First-principles data

Task: estimate the band alignment (HSE06, as a correction to r²SCAN+rVV10) result for the (110) surface plane of TlCuO<sub>2</sub> (thallium copper oxide) (space group Cmcm) (against: TiO2).
Answer: HSE06 hole injection barrier from rutile TiO<sub>2</sub> -3.41 eV and lowest energy barrier for charge injection from rutile-phase TiO<sub>2</sub> with the HSE06 hybrid functional -3.41 eV